{"compound": "Sr₇CdTi₁₂O₃₂", "space_group": "Cm", "method": "HSE06", "volume [A^3/atom]": 13.1}
{"compound": "ThCu₂Ge₂", "space_group": "I4/mmm", "method": "RPA on RPBE's orbitals, for r2SCAN's lowest face", "surface energy in the random phase approximation [J/m²]": 1.12}